Calculated properties

| Compound | Case | Theory | Intrinsic atomic orbital charge on Fe [e] | Mean intrinsic atomic orbital charge per pyrazole ligand [e] | Mean intrinsic atomic orbital charge per water ligand [e] | Intrinsic atomic orbital charge on the hydroxide ligand [e] | Intrinsic atomic orbital charge on the most positive H [e] | Spin population on Fe |
|---|---|---|---|---|---|---|---|---|
| Fe(C<sub>3</sub>H<sub>4</sub>N<sub>2</sub>)<sub>2</sub>(OH)(H<sub>2</sub>O)<sub>3</sub>²⁺ (aq) | octahedral, sextet, ligand bound by 2 ring N, protonated at ring N ×2; ligand, in any protonation state: pyrazole | ωB97M-V/SMD//B3LYP-D4 with no outer waters | 1.88 | 0.17 | 0.11 | -0.56 | 0.442 | 4.29 |